Calculated properties

- low-density a-InGaZnO4 (ρ = 5.53 g/cm³), Zn atom (bonded to 4 O; 3.54 Å from the defect) at an O vacancy (charge 0; the missing O was bonded to 1 In, 1 Ga and 1 Zn; nearest metals Zn at 2.2 Å, In at 2.2 Å, Ga at 2.6 Å, Zn at 3.2 Å and Zn at 3.3 Å): LAK on r²SCAN geometries (remark: such values missed their lab check; a learned potential made the glass; it may ionize in a larger cell) QCC C_Q for Zn-67 29.9 MHz